DFT results

Task: estimate the HSE06 result for Hf2Sr3BaO7S (space group Cmmm).
Answer: theoretical least direct gap 4.39 eV

Q: What does HSE06 give for W3TaCsTe2S6 (space group P63/mmc)?
A: The theoretical least direct gap is 1.62 eV.

Q: What does HSE06+D3 give for TlInO2(OH)2 (space group P21/c)?
A: The theoretical least direct gap is 1.97 eV, the theoretical band gap with spin-orbit coupling is 1.91 eV, the density is 7.71 g/cm³ and the energy above competing phases is 9 meV/atom.

Q: What does HSE06 give for anti-bixbyite calcium nitride?
A: The theoretical least direct gap is 2.09 eV.
Experiment gives it a band gap of 1.55 eV (α, anti-bixbyite).

Task: estimate the HSE06 result for Pt3SbP5 (space group P3).
Answer: theoretical least direct gap 1.39 eV, theoretical band gap with spin-orbit coupling 1.16 eV, density 9.62 g/cm³ and energy above competing phases 84 meV/atom

Q: What does r2SCAN give for Mg3Ga8As10 (space group P3m1)?
A: The theoretical least direct gap is 0.57 eV.

Q: What does HSE06 give for garnet-type Dy2Ca3Ge3O12 (remark: 4f levels left out)?
A: The theoretical least direct gap is 5.16 eV.

Q: What does HSE06 give for BaZn3(NH2)3F5 (space group P1)?
A: The theoretical least direct gap is 4.85 eV and the density is 3.15 g/cm³.

Q: What does HSE06+D3 give for Cd3MgI8 (space group P63mc)?
A: The theoretical least direct gap is 3.12 eV, the density is 5.65 g/cm³ and the energy above competing phases is 3 meV/atom.

Q: What does HSE06 give for CaB3N4H (space group P21/c)?
A: The theoretical least direct gap is 4.59 eV.

Task: estimate the HSE06 result for CsInO2 (space group R-3m).
Answer: theoretical least direct gap 3.60 eV and theoretical band gap with spin-orbit coupling 3.59 eV

Q: What does HSE06 give for Ga2CuAgTe2Se2 (space group C2)?
A: The theoretical least direct gap is 1.19 eV and the theoretical band gap with spin-orbit coupling is 1.03 eV.